Simulation summary

Li3(N3)Cl2 in C2/m, No. 12, compare: mixture | PBEsol | volume in PBEsol: 13.80 Å³ per atom | formation energy in PBEsol: -1.029 eV per atom
Si8BAs in P1, No. 1, compare: mixture | PBEsol | volume in PBEsol: 18.41 Å³ per atom | formation energy in PBEsol: -0.003 eV per atom
ScCoSi2 in Cmcm, compare: mixture | PBEsol | volume in PBEsol: 14.55 Å³ per atom | formation energy in PBEsol: -0.778 eV per atom
SrAg4As2 in R-3m, compare: mixture | PBEsol | volume in PBEsol: 20.09 Å³ per atom | formation energy in PBEsol: -0.328 eV per atom